Relaxed structures from a DFT study of Cu substituting for Si at the (103)[010] symmetric tilt grain boundary in C11b WSi2

They can include metastable forms and reference structures, such as a clean host or a free molecule. Learned potentials proposed many of the starting structures, and made any amorphous part.

A slab (CuSi139W70), relaxed in r2SCAN with the first 15 atoms held:
210
Lattice="8.029 -6.1993 0 8.029 6.1993 0 0 0 39.41" pbc="T T F"
Si 8.028 -5.709 20.717
W 6.422 -3.69 20.716
W 9.634 -3.69 20.716
Si 4.816 -1.646 20.717
Si 8.028 -1.646 20.717
Si 11.24 -1.646 20.717
Si 3.211 0.49 20.717
Si 6.422 0.49 20.717
Si 9.634 0.49 20.717
Si 12.845 0.49 20.717
W 4.816 2.509 20.716
W 8.028 2.509 20.716
W 11.24 2.509 20.716
Si 6.422 4.553 20.717
Si 9.634 4.553 20.717
Cu 9.637 -0.253 6.406
Si 3.206 -0.5 6.492
Si 6.465 -0.536 6.521
Si 12.8 -0.535 6.522
Si 8.042 5.693 6.493
Si 6.46 -4.462 6.578
Si 9.636 -4.549 6.558
Si 4.785 1.73 6.571
Si 8.008 1.685 6.582
Si 11.272 1.679 6.576
W 9.642 3.627 6.642
W 4.821 -2.541 6.666
W 8.111 -2.504 6.663
W 11.163 -2.504 6.661
W 6.422 3.658 6.664
Si 3.204 -2.106 8.548
W 4.807 -0.008 8.526
W 14.464 -0.008 8.521
Si 9.638 2 8.54
Si 8.04 4.092 8.546
Si 8.056 -4.14 8.563
Si 6.43 -2.097 8.56
Si 12.842 -2.097 8.559
Si 9.636 -2.027 8.563
W 1.607 -0.013 8.555
W 8.005 -0.01 8.599
W 11.269 -0.01 8.601
Si 6.413 2.044 8.556
Si 12.859 2.045 8.558
Si 3.189 2.059 8.562
Si 8.032 -5.787 10.567
W 6.428 -3.732 10.615
W 9.636 -3.725 10.617
Si 4.816 -1.666 10.591
Si 8.029 -1.662 10.604
Si 11.243 -1.662 10.604
Si 3.211 0.412 10.568
Si 6.42 0.411 10.566
Si 9.636 0.408 10.575
Si 12.852 0.411 10.567
W 4.815 2.467 10.615
W 8.029 2.473 10.614
W 11.242 2.473 10.616
Si 6.427 4.533 10.59
Si 9.636 4.526 10.589
Si 4.819 -3.306 12.603
Si 8.03 -3.304 12.61
Si 11.242 -3.304 12.61
W 3.213 -1.243 12.617
W 6.42 -1.244 12.622
W 9.636 -1.243 12.628
W 12.852 -1.244 12.621
Si 1.607 0.814 12.615
Si 4.817 0.816 12.618
Si 8.028 0.817 12.619
Si 11.244 0.817 12.619
Si 14.455 0.816 12.618
Si 6.424 2.893 12.602
Si 9.636 2.891 12.603
W 8.03 4.956 12.616
W 8.03 -4.952 14.644
Si 6.423 -2.892 14.649
Si 1.607 -0.811 14.626
Si 4.817 -0.812 14.627
Si 8.029 -0.812 14.627
Si 11.243 -0.812 14.627
Si 14.454 -0.812 14.627
W 3.212 1.247 14.645
W 6.424 1.247 14.644
W 9.636 1.248 14.644
W 12.848 1.247 14.644
Si 4.82 3.308 14.649
Si 8.03 3.307 14.647
Si 11.241 3.307 14.647
Si 9.636 -2.891 14.651
Si 6.425 -4.521 16.651
Si 9.636 -4.521 16.651
W 4.818 -2.46 16.666
W 8.029 -2.46 16.667
W 11.242 -2.46 16.667
Si 3.212 -0.406 16.666
Si 6.424 -0.405 16.667
Si 9.636 -0.405 16.667
Si 12.847 -0.405 16.666
Si 4.818 1.678 16.651
Si 8.03 1.678 16.651
Si 11.242 1.678 16.651
W 6.425 3.74 16.666
W 9.636 3.74 16.666
Si 8.03 5.794 16.666
Si 8.029 -4.115 18.688
Si 3.212 -2.034 18.689
Si 6.424 -2.034 18.69
Si 9.635 -2.034 18.69
Si 12.847 -2.034 18.689
W 1.607 0.023 18.678
W 4.819 0.023 18.678
W 8.03 0.023 18.678
W 11.242 0.023 18.678
W 14.453 0.023 18.677
Si 3.212 2.085 18.688
Si 6.424 2.085 18.688
Si 9.635 2.085 18.687
Si 12.847 2.085 18.687
Si 8.03 4.166 18.689
Si 8.027 -4.116 22.747
Si 3.209 -2.035 22.746
Si 6.421 -2.035 22.746
Si 9.632 -2.035 22.746
Si 12.844 -2.036 22.746
Si 3.209 2.084 22.747
Si 6.421 2.084 22.747
Si 9.633 2.084 22.747
Si 12.844 2.084 22.747
Si 8.027 4.164 22.746
W 1.602 0.023 22.754
W 4.813 0.022 22.754
W 8.025 0.022 22.754
W 11.237 0.023 22.754
W 14.448 0.022 22.754
Si 6.421 -4.52 24.784
Si 9.632 -4.52 24.784
W 4.815 -2.461 24.765
W 8.027 -2.461 24.765
W 11.238 -2.461 24.765
Si 3.209 -0.405 24.767
Si 6.421 -0.405 24.767
Si 9.632 -0.405 24.767
Si 12.844 -0.405 24.767
Si 4.815 1.679 24.784
Si 8.027 1.679 24.784
Si 11.238 1.679 24.784
W 6.421 3.739 24.765
W 9.633 3.739 24.765
Si 8.027 5.794 24.767
W 8.027 -4.952 26.793
Si 6.421 -2.892 26.789
Si 9.632 -2.892 26.789
Si 1.604 -0.814 26.805
Si 4.815 -0.814 26.805
Si 8.027 -0.814 26.805
Si 11.238 -0.814 26.805
Si 14.45 -0.814 26.805
W 3.209 1.248 26.793
W 6.421 1.248 26.793
W 9.632 1.248 26.793
W 12.844 1.248 26.793
Si 4.815 3.308 26.789
Si 8.027 3.308 26.789
Si 11.238 3.308 26.789
Si 4.815 -3.297 28.841
Si 8.027 -3.297 28.841
Si 11.239 -3.297 28.841
W 3.209 -1.237 28.794
W 6.421 -1.237 28.794
W 9.632 -1.237 28.794
W 12.844 -1.237 28.794
Si 1.604 0.827 28.817
Si 4.815 0.827 28.817
Si 8.027 0.827 28.817
Si 11.239 0.827 28.817
Si 14.45 0.827 28.817
Si 6.421 2.903 28.841
Si 9.633 2.903 28.841
W 8.027 4.962 28.794
Si 4.816 -1.659 30.849
Si 8.027 -1.659 30.849
Si 11.239 -1.659 30.849
Si 6.421 4.54 30.849
Si 9.633 4.54 30.849
Si 8.027 -5.804 30.851
W 6.421 -3.717 30.863
W 9.632 -3.717 30.863
Si 3.21 0.395 30.851
Si 6.422 0.395 30.851
Si 9.633 0.395 30.851
Si 12.845 0.395 30.851
W 4.815 2.482 30.863
W 8.027 2.482 30.863
W 11.238 2.483 30.863
W 1.606 -0.039 32.744
W 4.818 -0.04 32.744
W 8.029 -0.039 32.744
W 11.241 -0.039 32.744
W 14.452 -0.04 32.744
Si 3.205 -2.002 32.827
Si 6.417 -2.002 32.827
Si 9.628 -2.002 32.827
Si 12.84 -2.002 32.827
Si 8.023 4.197 32.827
Si 8.03 -4.215 32.918
Si 3.213 1.984 32.918
Si 6.424 1.984 32.918
Si 9.636 1.984 32.918
Si 12.848 1.984 32.918

A slab (CuSi139W70), relaxed in r2SCAN with the first 15 atoms held:
210
Lattice="8.029 -6.1993 0 8.029 6.1993 0 0 0 39.41" pbc="T T F"
Si 8.028 -5.709 20.717
W 6.422 -3.69 20.716
W 9.634 -3.69 20.716
Si 4.816 -1.646 20.717
Si 8.028 -1.646 20.717
Si 11.24 -1.646 20.717
Si 3.211 0.49 20.717
Si 6.422 0.49 20.717
Si 9.634 0.49 20.717
Si 12.845 0.49 20.717
W 4.816 2.509 20.716
W 8.028 2.509 20.716
W 11.24 2.509 20.716
Si 6.422 4.553 20.717
Si 9.634 4.553 20.717
Si 3.216 -0.509 6.493
Si 6.427 -0.509 6.493
Si 9.639 -0.509 6.493
Si 12.851 -0.509 6.493
Si 8.033 5.69 6.493
Si 6.42 -4.495 6.584
Si 9.631 -4.495 6.584
Si 4.814 1.704 6.584
Si 8.025 1.704 6.584
Si 11.237 1.704 6.584
W 4.82 -2.533 6.666
W 8.032 -2.533 6.666
W 11.244 -2.533 6.666
W 6.426 3.667 6.666
W 9.638 3.667 6.666
W 1.606 -0.011 8.548
W 4.818 -0.011 8.548
W 8.029 -0.011 8.548
W 11.241 -0.011 8.548
W 14.453 -0.011 8.548
Si 8.03 -4.153 8.562
Si 3.213 -2.098 8.559
Si 6.425 -2.098 8.559
Si 9.636 -2.098 8.559
Si 12.848 -2.098 8.559
Si 3.213 2.047 8.562
Si 6.424 2.047 8.562
Si 9.636 2.047 8.562
Si 12.848 2.047 8.562
Si 8.03 4.101 8.559
Si 8.03 -5.79 10.569
W 6.424 -3.73 10.616
W 9.635 -3.73 10.616
Si 4.818 -1.667 10.594
Si 8.03 -1.667 10.594
Si 11.241 -1.667 10.594
Si 3.212 0.41 10.569
Si 6.424 0.41 10.569
Si 9.636 0.41 10.569
Si 12.847 0.41 10.569
W 4.818 2.469 10.616
W 8.03 2.469 10.616
W 11.241 2.469 10.616
Si 6.424 4.533 10.594
Si 9.636 4.533 10.594
Si 4.818 -3.307 12.605
Si 8.03 -3.307 12.605
Si 11.241 -3.307 12.606
W 3.212 -1.245 12.618
W 6.424 -1.245 12.618
W 9.635 -1.245 12.618
W 12.847 -1.245 12.618
Si 1.606 0.815 12.618
Si 4.818 0.815 12.618
Si 8.03 0.815 12.618
Si 11.241 0.815 12.618
Si 14.453 0.815 12.618
Si 6.424 2.892 12.605
Si 9.636 2.892 12.605
W 8.03 4.955 12.618
W 8.029 -4.953 14.644
Si 6.424 -2.893 14.649
Si 9.635 -2.893 14.649
Si 1.606 -0.813 14.627
Si 4.818 -0.813 14.627
Si 8.03 -0.813 14.627
Si 11.241 -0.813 14.627
Si 14.453 -0.813 14.627
W 3.212 1.246 14.644
W 6.424 1.246 14.644
W 9.635 1.246 14.644
W 12.847 1.246 14.644
Si 4.818 3.307 14.649
Si 8.03 3.307 14.649
Si 11.241 3.307 14.649
Si 6.424 -4.522 16.651
Si 9.635 -4.522 16.651
W 4.818 -2.461 16.666
W 8.029 -2.461 16.666
W 11.241 -2.461 16.666
Si 3.212 -0.406 16.666
Si 6.424 -0.406 16.666
Si 9.635 -0.406 16.666
Si 12.847 -0.406 16.666
Si 4.818 1.677 16.651
Si 8.03 1.678 16.651
Si 11.241 1.677 16.651
W 6.424 3.739 16.666
W 9.635 3.739 16.666
Si 8.029 5.793 16.666
Si 8.029 -4.115 18.688
Si 3.212 -2.034 18.69
Si 6.424 -2.034 18.69
Si 9.635 -2.034 18.69
Si 12.847 -2.034 18.69
W 1.607 0.023 18.678
W 4.818 0.023 18.677
W 8.03 0.023 18.677
W 11.241 0.023 18.677
W 14.453 0.023 18.678
Si 3.212 2.085 18.688
Si 6.423 2.085 18.688
Si 9.635 2.085 18.688
Si 12.847 2.085 18.688
Si 8.029 4.165 18.69
Si 8.027 -4.116 22.748
Si 3.21 -2.036 22.747
Si 6.421 -2.036 22.747
Si 9.633 -2.036 22.747
Si 12.844 -2.036 22.747
Si 3.209 2.084 22.748
Si 6.421 2.084 22.748
Si 9.633 2.084 22.747
Si 12.845 2.084 22.748
Si 8.027 4.164 22.746
W 1.602 0.023 22.753
W 4.814 0.023 22.754
W 8.025 0.023 22.753
W 11.237 0.023 22.753
W 14.449 0.023 22.754
Si 6.42 -4.52 24.785
Si 9.633 -4.521 24.786
W 4.816 -2.46 24.765
W 8.028 -2.46 24.765
W 11.238 -2.46 24.765
Si 3.211 -0.405 24.768
Si 6.422 -0.405 24.768
Si 9.633 -0.406 24.768
Si 12.844 -0.405 24.769
Si 4.816 1.679 24.785
Si 8.028 1.68 24.784
Si 11.238 1.68 24.784
W 6.421 3.739 24.765
W 9.633 3.739 24.763
Si 8.026 5.794 24.768
W 8.023 -4.952 26.788
Si 6.424 -2.89 26.793
Si 9.633 -2.895 26.794
Si 1.604 -0.814 26.807
Si 4.819 -0.814 26.81
Si 8.027 -0.815 26.808
Si 11.239 -0.814 26.808
Si 14.447 -0.814 26.81
W 3.214 1.247 26.788
W 6.423 1.248 26.791
W 9.633 1.249 26.792
W 12.843 1.248 26.791
Si 4.814 3.309 26.793
Si 8.027 3.309 26.789
Si 11.24 3.309 26.789
Si 4.811 -3.286 28.836
Si 8.025 -3.3 28.846
Si 11.241 -3.3 28.846
W 3.212 -1.237 28.794
W 6.426 -1.237 28.8
W 9.633 -1.233 28.797
W 12.84 -1.237 28.799
Si 1.604 0.829 28.814
Si 4.824 0.826 28.819
Si 8.028 0.825 28.819
Si 11.239 0.825 28.819
Si 14.443 0.827 28.818
Si 6.426 2.913 28.836
Si 9.633 2.908 28.832
W 8.026 4.962 28.794
Si 8.019 -5.799 30.847
W 9.634 -3.772 30.816
Si 3.218 0.399 30.848
Si 9.635 0.39 30.841
W 6.401 -3.719 30.859
Si 4.823 -1.658 30.866
Si 8.082 -1.694 30.889
Si 11.187 -1.694 30.889
Si 6.44 0.394 30.868
Si 12.826 0.395 30.866
W 4.838 2.48 30.86
W 8.037 2.491 30.856
W 11.23 2.492 30.854
Si 6.414 4.542 30.865
Si 9.633 4.554 30.854
W 1.604 -0.012 32.742
W 4.807 -0.01 32.747
W 14.461 -0.009 32.747
Si 3.224 -1.998 32.842
Si 6.5 -1.981 32.849
Si 12.773 -1.982 32.849
W 8.101 -0.037 32.753
W 11.171 -0.038 32.752
Si 8.013 4.204 32.841
Si 7.975 -4.125 32.883
Si 6.478 1.975 32.934
Si 12.784 1.973 32.934
Si 3.264 2.072 32.883
Si 9.635 2.055 32.885
Cu 9.634 -2.252 33.076

A slab (CuSi139W70), relaxed in r2SCAN with the first 15 atoms held:
210
Lattice="8.029 -6.1993 0 8.029 6.1993 0 0 0 39.41" pbc="T T F"
Si 8.028 -5.709 20.717
W 6.422 -3.69 20.716
W 9.634 -3.69 20.716
Si 4.816 -1.646 20.717
Si 8.028 -1.646 20.717
Si 11.24 -1.646 20.717
Si 3.211 0.49 20.717
Si 6.422 0.49 20.717
Si 9.634 0.49 20.717
Si 12.845 0.49 20.717
W 4.816 2.509 20.716
W 8.028 2.509 20.716
W 11.24 2.509 20.716
Si 6.422 4.553 20.717
Si 9.634 4.553 20.717
Si 3.216 -0.507 6.493
Si 6.428 -0.507 6.494
Si 9.64 -0.507 6.494
Si 12.851 -0.507 6.494
Si 8.033 5.692 6.493
Si 6.42 -4.493 6.585
Si 9.631 -4.493 6.585
Si 4.814 1.706 6.584
Si 8.026 1.706 6.585
Si 11.237 1.706 6.584
W 4.821 -2.531 6.667
W 8.032 -2.531 6.667
W 11.244 -2.531 6.667
W 6.426 3.669 6.667
W 9.638 3.669 6.667
W 1.607 -0.009 8.548
W 4.818 -0.009 8.549
W 8.03 -0.009 8.548
W 11.241 -0.009 8.549
W 14.453 -0.009 8.548
Si 8.03 -4.151 8.562
Si 3.213 -2.096 8.56
Si 6.425 -2.096 8.56
Si 9.637 -2.096 8.56
Si 12.848 -2.096 8.56
Si 3.213 2.049 8.562
Si 6.425 2.049 8.562
Si 9.636 2.049 8.562
Si 12.848 2.049 8.562
Si 8.031 4.103 8.56
Si 8.03 -5.788 10.57
W 6.424 -3.729 10.617
W 9.636 -3.729 10.617
Si 4.819 -1.665 10.595
Si 8.03 -1.665 10.595
Si 11.242 -1.665 10.595
Si 3.213 0.412 10.57
Si 6.424 0.412 10.57
Si 9.636 0.411 10.57
Si 12.848 0.412 10.57
W 4.818 2.471 10.617
W 8.03 2.471 10.617
W 11.241 2.471 10.617
Si 6.424 4.534 10.595
Si 9.636 4.534 10.595
Si 4.818 -3.306 12.606
Si 8.03 -3.306 12.606
Si 11.242 -3.306 12.606
W 3.213 -1.243 12.619
W 6.424 -1.243 12.619
W 9.636 -1.243 12.619
W 12.847 -1.243 12.619
Si 1.607 0.816 12.619
Si 4.818 0.816 12.619
Si 8.03 0.816 12.619
Si 11.241 0.816 12.619
Si 14.453 0.816 12.619
Si 6.424 2.893 12.606
Si 9.636 2.893 12.606
W 8.03 4.956 12.619
W 8.03 -4.952 14.645
Si 6.424 -2.892 14.649
Si 9.635 -2.892 14.649
Si 1.607 -0.811 14.627
Si 4.818 -0.811 14.627
Si 8.03 -0.811 14.627
Si 11.241 -0.811 14.627
Si 14.453 -0.811 14.628
W 3.212 1.247 14.644
W 6.424 1.247 14.644
W 9.635 1.247 14.644
W 12.847 1.247 14.644
Si 4.818 3.308 14.649
Si 8.03 3.308 14.649
Si 11.241 3.308 14.649
Si 6.424 -4.521 16.652
Si 9.635 -4.521 16.652
W 4.818 -2.46 16.666
W 8.029 -2.46 16.666
W 11.241 -2.46 16.666
Si 3.212 -0.405 16.667
Si 6.424 -0.405 16.667
Si 9.635 -0.405 16.667
Si 12.847 -0.405 16.667
Si 4.818 1.678 16.652
Si 8.03 1.678 16.652
Si 11.241 1.678 16.652
W 6.424 3.74 16.666
W 9.635 3.74 16.666
Si 8.03 5.794 16.667
Si 8.029 -4.114 18.689
Si 3.212 -2.033 18.691
Si 6.423 -2.033 18.691
Si 9.635 -2.033 18.691
Si 12.846 -2.033 18.691
W 1.607 0.024 18.678
W 4.818 0.024 18.677
W 8.03 0.024 18.678
W 11.241 0.024 18.677
W 14.453 0.024 18.678
Si 3.212 2.086 18.689
Si 6.423 2.086 18.689
Si 9.635 2.086 18.689
Si 12.847 2.086 18.689
Si 8.029 4.166 18.691
Si 3.21 -2.036 22.747
Si 6.421 -2.036 22.747
Si 9.632 -2.036 22.747
Si 12.844 -2.036 22.747
W 4.814 0.023 22.75
Si 3.209 2.083 22.749
Si 6.421 2.084 22.749
Si 9.633 2.084 22.749
Si 12.845 2.083 22.749
Si 8.027 4.165 22.747
Si 8.027 -4.115 22.75
W 1.601 0.023 22.753
W 8.026 0.023 22.751
W 11.238 0.023 22.75
W 14.45 0.023 22.753
Si 6.422 -4.517 24.789
Si 9.632 -4.517 24.789
W 4.813 -2.461 24.759
W 8.027 -2.461 24.762
W 11.241 -2.46 24.759
Si 3.208 -0.404 24.768
Si 6.421 -0.405 24.768
Si 9.633 -0.405 24.768
Si 12.846 -0.404 24.768
Si 4.816 1.679 24.786
Si 8.027 1.68 24.785
Si 11.238 1.679 24.786
W 6.423 3.743 24.763
W 9.632 3.743 24.763
Si 8.027 5.799 24.773
W 8.027 -4.944 26.806
Si 6.428 -2.89 26.803
Si 9.626 -2.89 26.803
Si 1.604 -0.811 26.81
Si 4.815 -0.815 26.799
Si 8.027 -0.813 26.805
Si 11.24 -0.815 26.799
Si 14.451 -0.811 26.811
W 3.21 1.247 26.79
W 12.845 1.247 26.79
W 6.423 1.255 26.786
W 9.631 1.254 26.786
Si 4.816 3.308 26.791
Si 8.027 3.31 26.793
Si 11.239 3.308 26.791
Si 4.822 -3.293 28.836
Si 11.232 -3.293 28.835
W 3.207 -1.238 28.794
W 6.383 -1.218 28.756
W 9.672 -1.218 28.756
W 12.848 -1.238 28.794
Si 1.6 0.838 28.824
Si 4.82 0.831 28.817
Si 8.027 0.805 28.835
Si 11.235 0.831 28.816
Si 14.455 0.838 28.825
Si 6.427 2.903 28.841
Si 9.627 2.903 28.84
W 8.027 4.965 28.8
Si 8.027 -3.234 28.93
Si 4.841 -1.671 30.846
Si 11.213 -1.672 30.846
Cu 8.028 -1.626 30.818
Si 3.23 0.391 30.844
Si 12.827 0.39 30.845
W 4.822 2.481 30.848
W 11.232 2.482 30.848
Si 8.027 -5.801 30.863
W 6.379 -3.764 30.895
W 9.677 -3.766 30.893
Si 6.472 0.359 30.866
Si 9.585 0.361 30.864
W 8.027 2.505 30.867
Si 6.398 4.55 30.852
Si 9.658 4.551 30.851
Si 6.58 -1.932 32.717
Si 9.473 -1.938 32.718
W 4.828 -0.053 32.752
W 11.228 -0.053 32.751
W 1.63 -0.025 32.755
W 14.43 -0.026 32.755
W 8.034 0.107 32.843
Si 8.028 4.244 32.79
Si 8.029 -4.168 32.889
Si 3.243 -2.027 32.862
Si 12.807 -2.027 32.862
Si 3.29 1.984 32.917
Si 6.37 2.037 32.884
Si 9.69 2.041 32.887
Si 12.765 1.981 32.914
